Computed values

crystal	system	theory	remark	ionization potential [eV]
AsCrS4	atomically thin sheet	r2SCAN	not the ground state	6.29
ScBiSb2Se2Te4	sheet	LDA	doubtful	5.69
HfS2Se2Zr	atomically thin sheet, strained +1% along both in-plane axes	revPBE	-	5.85
ClGe4H4N	atomically thin sheet	LDA	doubtful	4.82
SnSSe	sheet	WC	doubtful	6.33
Pb2SSe	atomically thin sheet, uniaxial strain of +2% in the sheet plane, transverse to the shortest primitive vector	r2SCAN	doubtful	4.56
GeO2Sn	atomically thin sheet, uniaxial strain of +2.4% parallel to the shortest primitive vector	WC	-	5.34
Pt3S3SeTe2	atomically thin sheet, strained +1% along both in-plane axes	r2SCAN+rVV10	doubtful	5.24
BrFHf2N2	atomically thin sheet	HSE06@PBE	doubtful	7.24
SnGePCl	sheet	PBEsol	-	5.52
AsBrZr	atomically thin sheet, uniaxial strain of -1.2% in the sheet plane, transverse to the shortest primitive vector	PBEsol	doubtful	5.10
In2SSe	atomically thin sheet, uniaxial strain of +4% in the sheet plane, transverse to the shortest primitive vector	PBEsol	-	6.07
SSeSn2	atomically thin sheet	r2SCAN	-	4.38
zirconium(IV) selenide	atomically thin sheet, keeping the PtSe2 lattice	RPBE	-	5.42
CdI2	sheet, +2% biaxial strain in its plane	PBEsol	-	6.43
HfSSe	atomically thin sheet	PBE	-	5.82
BiSb3Se3Te3	sheet, +2.4% biaxial strain in its plane	PBEsol	doubtful	5.13
S2Se4Sn3	atomically thin sheet	WC	doubtful	6.28
tungsten(IV) telluride	atomically thin sheet	r2SCAN+rVV10	-	4.90
AsPSi2	atomically thin sheet, strained -1% along both in-plane axes	PBE	-	5.57
Sb2SeTe2	sheet	PBEsol	doubtful	5.47
Br6Cd2Sn	atomically thin sheet	PBE+D3(BJ)	-	6.68
HgI2	sheet	HSE06@PBE	-	6.82
In6Se5S	sheet, -1% biaxial strain in its plane	r2SCAN	-	6.30
S5Se3Sn4	atomically thin sheet, strained +1.2% along both in-plane axes	PBEsol	doubtful	6.22
BiSbTe3	atomically thin sheet	PBEsol	-	5.24
MoSe2	sheet, on the lattice of MoS2	HSE06@PBE	-	5.27
BiIn2SbTe6	atomically thin sheet, uniaxial strain of +2% parallel to the shortest primitive vector, no Poisson relaxation	PBE	doubtful	5.22
gallium monotelluride	atomically thin sheet	HSE06@PBE	-	5.65
MoO3	sheet, +1% biaxial strain in its plane	WC	-	8.24
germanium(II) selenide	atomically thin sheet	MS2	-	4.31
PtS6TiZr	atomically thin sheet	PBE+rVV10L	-	6.10